| Formula | Symmetry | System | Functional | Remark | Result |
|---|---|---|---|---|---|
| Pb3ZnSe2Te2 | Amm2 | - | DFT-LDA | - | V/N 28.9 Å³/atom |
| Mg$_2$SbAsO$_6$ | Cmcm | - | DFT-LDA | doubtful: it includes the strain energy of another functional's geometry | enthalpy of formation -2.24 eV per atom |
| AlInSi$_2$S$_6$ | Cm | uniaxial strain ε = +2.4% along [100] | r2SCAN+D3(BJ) | without LO-TO splitting | maximum zone-center phonon frequency (no LO-TO splitting) 581 cm-1 |
| Ta2Ge | I4/mmm | - | PET-MAD-S 1.6 (machine-learned potential) | - | lowest zone-center optical phonon frequency (negative if imaginary) 130.1 cm-1 |
| CdB$_2$SiO$_6$ | R$\bar{3}$ | - | SevenNet-0 (machine-learned potential) | - | elastic stiffness constant C$_{44}$ 37.33 GPa; Poisson's ratio (Hill) 0.292; longitudinal sound speed in the polycrystalline material 7.157 km/s; polycrystalline shear wave velocity 3.877 km/s; θ$_D$ from elastic constants 608.6 K |
| Sr$_2$IrAgC | P4/mmm | - | GGA-PBEsol | - | elastic stiffness constant C$_{33}$ 366.0 GPa; elastic stiffness constant C$_{44}$ 17.89 GPa; direction-averaged Drude plasma frequency 4.255 eV; Drude plasma frequency for light polarized in the basal plane 2.231 eV; Drude plasma energy ħω_p along the c axis 6.660 eV; direction-averaged ρλ 18.84 10⁻¹⁶ Ω m² |
| YScIn$_2$N$_4$ | P4mm | (001)-plane biaxial strain: -1% | SevenNet-l3i5+D3(BJ) (machine-learned potential) | - | strain-induced change in total energy 2.640 meV atom⁻¹; average in-plane stress (σ$_{xx}$ + σ$_{yy}$)/2 (tensile > 0) -3.349 GPa |
| HfTiIn | P4/nmm | - | HSE | - | lowest zone-center optical phonon frequency (negative if imaginary) -33.31 cm-1 |
| Hf$_2$MoCu | P4/mmm | lattice parameters set to Hf$_2$MoPt values | r²SCAN | - | bulk resistivity at room temperature 28.6 μΩ-cm |
| AlIn$_3$P$_3$Sb | Pm | - | r2SCAN+SOC | - | V/N 26.4 Å³/atom |
| Ba$_2$BN$_2$I | R$\bar{3}$m | - | GGA-PBEsol | doubtful | harmonic mean of the directional hole effective masses 1.877 m_e |
| Fe$_2$Ga$_2$S$_5$ | P$\bar{3}$m1 | [11$\bar{2}$0] axis strained by +2.4%, remaining dimensions unchanged | rVV10 | not the ground state; without LO-TO splitting | maximum zone-center phonon frequency (no LO-TO splitting) 368 cm-1 |
| Ti$_2$MoTe$_6$ | C2/m | - | r2SCAN+rVV10 | - | density 6.554 g/cm³; mean nearest-neighbour distance 2.727 Å; a 17.50 Å; lattice parameter b 3.653 Å; unit-cell edge length c 8.147 Å; angle between the a and c axes of the conventional cell 111.3 degrees |
| BaSr$_3$AsBiO | I4mm | - | GGA-PBEsol | - | harmonic mean of the directional hole effective masses 0.235 m_e; G$_{VRH}$ 26.53 GPa; modulus of elasticity (Hill average) 65.50 GPa; elastic stiffness constant C$_{11}$ 87.36 GPa; elastic stiffness constant C$_{12}$ 27.35 GPa; elastic stiffness constant C$_{13}$ 21.66 GPa |
| Ti$_7$AlN$_2$ | Fm$\bar{3}$m | - | r2SCAN+SOC | doubtful: it includes the strain energy of another functional's geometry | enthalpy of formation -0.95 eV per atom |
| Ga$_3$Al$_2$P$_2$Bi$_3$ | R3m | - | MS0 | - | D(E) averaged from about 0.2 eV below to about 0.2 eV above E$_F$ 0.051 states/eV per atom |